Simulation summary

r2SCAN+rVV10 predicts that pinacolborane adsorbed on amorphous SiO2 with 4.1 OH per nm² (1.45 nm² cell) (remark: one patch of a glass that a learned potential made; the slab has a lower form) has a Δμz of the cell on adsorption, with z along the outward normal and positive meaning positive end outward of -0.07 e Å, a zero-point correction to the adsorption energy, ΔE_ZPE of 0.05 eV and a harmonic-limit adsorption entropy at 250 °C, 1 bar of -177 J/(mol K).
r2SCAN+rVV10 gives (dimethylamino)trimethylsilane adsorbed on amorphous HfO2 with 6.7 OH per nm² (1.19 nm² cell) (remark: one patch of a glass that a learned potential made) a Δμz of the cell on adsorption, with z along the outward normal and positive meaning positive end outward of 0.22 e Å, a zero-point correction to the adsorption energy, ΔE_ZPE of 0.09 eV and a harmonic-limit adsorption entropy at 250 °C, 1 bar of -215 J/(mol K).
r2SCAN+rVV10 gives 1-hexene adsorbed on bare TiN(100) (1.16 nm² cell) (remark: crowded by its periodic images) a Δμz of the cell on adsorption, with z along the outward normal and positive meaning positive end outward of 0.20 e Å, a work function change upon adsorption of -0.33 eV, a zero-point correction to the adsorption energy, ΔE_ZPE of 0.00 eV and a harmonic-limit adsorption entropy at 250 °C, 1 bar of -180 J/(mol K).
r2SCAN+rVV10 gives MoCl5 adsorbed on β-Si3N4(0001) with 6.0 OH and 6.0 NH per nm² (1.50 nm² cell) (remark: includes a surface proton's move; the slab has a lower form) a Δμz of the cell on adsorption, with z along the outward normal and positive meaning positive end outward of 0.03 e Å, a zero-point correction to the adsorption energy, ΔE_ZPE of 0.02 eV and a harmonic-limit adsorption entropy at 250 °C, 1 bar of -191 J/(mol K).
r2SCAN+rVV10 predicts that CF3COOH adsorbed on pristine Ru(0001) (A = 1.01 nm² per cell) has a Δμz of the cell on adsorption, with z along the outward normal and positive meaning positive end outward of -0.08 e Å, a work function change upon adsorption of 0.12 eV, a zero-point correction to the adsorption energy, ΔE_ZPE of -0.03 eV and a harmonic-limit adsorption entropy at 250 °C, 1 bar of -195 J/(mol K).